Al(C2H5)F2* → AlF2* + C2H5* on D0₂₃ ZrAl3(110) (Al-terminated) | harmonic transition-state theory on RPBE//rev-vdW-DF2 | log10 of the forward rate constant in s⁻¹ (200 °C): 7.6 | log10 of the forward rate constant in s⁻¹ (300 °C): 8.5 | log10 of the forward rate constant in s⁻¹ (400 °C): 9.1 | log10 of the backward rate constant in s⁻¹ (300 °C, per site at unit coverages): 10.5 | log10 of the reaction probability per collision from the gas (300 °C): 0.0
diamond cubic Si [Fd-3m], Sn on Si's site next to interstitial Ni, charge +1, spin 1/2, about Cs symmetry, nucleus: Ni with 5 Si at 2.26 to 2.38 Å and 1 Sn at 2.52 Å, part of the defect and with the most spin | PBEsol on HSE06 geometries (remark: not checked against measurements; sensitive to the k-mesh) | quadrupole coupling eQVzz/h of ⁶¹Ni: 3.48 MHz
water-induced Sc–N bond scission in aqueous Sc(OH)2(H2O)-NHSc(OH)2(H2O) (a molecular model of ScN), hydrolysis in pure water, 3 additional explicit water molecules | LC-ωPBE-D3(BJ)/SMD//B3LYP-D4 (remark: this method missed its lab check; includes the metal's uptake of water; the metal may hold too few waters; forms with a further bridge, which can be much lower, were left out) | Gibbs energy of the product complex relative to the separated reactants (25 °C): -120.9 kJ/mol
disilicon dinitride oxide (Si2N2O) [Cmc21, No. 36], vanadium replacing silicon, most stable configuration of each charge state | HSE06 (remark: not checked against measurements) | relaxation volume (charge 0): 6.6 Å³
bare Ru(0001), band of the skeletal bend at N bonded to two C and two Ru (mixed with the antisymmetric Ru-N stretch of N bonded to two C and two Ru; skeletal bend at Ru bonded to N and 9 Ru; the lower in wavenumber of 2 such; one mode per cell) at the reacting site after the step Ti(NMe2)4 → Ti(NMe2)3* + NMe2*, 1.0 nm² cell | rev-vdW-DF2 (remark: such values missed their lab check in r2SCAN+rVV10; the product may have lower forms) | harmonic wavenumber: 399 cm-1
bare (111)-oriented iridium surface, C atom (bonded to 3 H and N; one of 4 alike) of intact adsorbed Hf(NEtMe)4, coverage 0.63 × 10¹⁴ cm⁻² | PBEsol ΔSCF on r2SCAN+rVV10 geometries (remark: not checked against measurements) | core-level C 1s binding-energy shift (relative to C bonded to 3 H and N in gaseous Hf(NEtMe)4, a mean over 4 such atoms, after adding the adsorbate-free surface's work function): -0.61 eV
GeS2 in non-crystalline form, reaction Ge-S + H2S → Ge-SH + H-S of one molecule with one Ge-S bond, one scissile bond of 2.15 Å selected for a low-lying transition state, with 3 S around the target Ge and 2 Ge around the leaving S, whose other bond is at 105° to it | rev-vdW-DF2 on r2SCAN+rVV10 geometries (remark: the same calculation in r2SCAN+rVV10 missed its lab check on reaction energies; a learned potential made the glass; the attacked bond doesn't fully break) | reaction energy (from the free gas and the empty glass, negative if favourable): -0.86 eV
H-passivated 4H-SiC(0001), one H per surface Si, after H→I exchange of 6.1 atoms per nm², removal of one surface atom as CI4(g), 0.98 nm² slab cell | r2SCAN+rVV10 (remark: not checked against measurements; an upper bound; on the hexagonally stacked one of this polytype's two terraces) | removal energy (at the easiest site found, with any ligands taken from the surface): 12.61 eV
amorphous-phase SiO2, θ(F) = 4.1 nm⁻², etch step (*O)SiF3 + Cl(g) → *O• + SiClF3(g) (Cl• breaking the last Si-O back bond, from the Si side; once the site has reacted with 2 HF), starting geometry around one Si atom: Si-F bonds of 1.56, 1.57 and 1.57 Å, Si-O bond of 1.60 Å, in a cell of 1.45 nm² | HSE06-D3(BJ)//r2SCAN+rVV10 (remark: not checked against measurements; one patch of a glass that a learned potential made; one site of one small amorphous model; the surface is metastable, as it has a lower form) | desorption energy of the gaseous product: 0.53 eV
Ruddlesden-Popper Ba4Zr3O10, (001) film at -2% biaxial strain, space group Cmce, the ideal Ruddlesden-Popper cell's axes a ≤ b | GGA-PBEsol (remark: the same calculation in PBEsol on the r2SCAN+rVV10 structure missed its lab check; the Ruddlesden-Popper cell can't hold tilts that may lower it) | optical permittivity along a: 4.76 | optical permittivity along b: 4.76 | optical permittivity along c: 4.80
NO adsorbed on the (111) surface of rhodium precovered with 1.3 hfac per nm², 1.57 nm² cell, hfac: hexafluoroacetylacetonate | optB88-vdW//rev-vdW-DF2 (remark: the same calculation in rev-vdW-DF2 missed its lab check on clean surfaces) | adsorption energy (negative if bound): -2.59 eV
LaAlO3 in non-crystalline form, one Ar atom, at one cell's bottleneck, in a ring of 1 Al, 3 La and 4 O atoms, centred 1.14 Å from the nearest atom of the undisturbed glass, closest contact Ar to O 2.52 Å | r2SCAN on r2SCAN+rVV10 geometries (remark: not checked against measurements; a learned potential made the glass; bonds of the glass change) | barrier to permeation (highest point of the easiest path through the glass, relative to the free gas): 3.95 eV | barrier to diffusion (highest point of the easiest path through the glass, relative to the lowest site): 2.55 eV